{"compound": "V_O + H near the interface of a-Al₂O₃ on a-SiO₂", "system": "2.6 Å into the amorphous Al2O3 from interface 1", "method": "r²SCAN", "remark": "one site in one model; a metastable level in HSE06; the glass itself may hold the carrier; the passivant doesn't stay bonded at the defect; includes a wider rearrangement of the stack; its depth differs with its charge; the same calculation in HSE06 missed its lab check", "(+3/+2) charge transition level above the a-Al₂O₃ VBM [eV]": 3.45}